Calculated properties

bare (111) surface of Cu<sub>2</sub>O, etch step HBr(g) → Br (on 1 Cu) + H (on 1 O) (HBr splitting its H-Br bond, starting over Cu and O), simulation cell of 1.24 nm²
functional: r2SCAN+rVV10
remark: not checked against measurements; the surface is metastable, as it has a lower form
reaction energy from separated reactants to product: -2.07 eV

the reaction CH3Br* → CH3* + Br* on Al-terminated γ-TiAl(110)
functional: RPBE//rev-vdW-DF2
remark: not checked against measurements
surface reaction energy ΔE, each adsorbate in its own cell: -1.18 eV

hydrogen transfer from adsorbed CH<sub>2</sub>NH<sub>2</sub> to the Si-terminated (10-11) surface of hexagonal MoSi<sub>2</sub> to form adsorbed CHNH<sub>2</sub>
functional: RPBE//rev-vdW-DF2
remark: not checked against measurements; the surface itself rearranges
surface reaction energy ΔE, each adsorbate in its own cell: 0.22 eV

H-terminated Si(111) with one H per top-layer Si atom, etch step (*Si)GeF3 + F(g) → *Si• + GeF4(g) (F• breaking the last Ge-Si back bond, from the Ge side), surface area of 1.15 nm² per cell
functional: rev-vdW-DF2//r2SCAN+rVV10
remark: not checked against measurements
reaction energy from the separated reactants to the separated products: -2.27 eV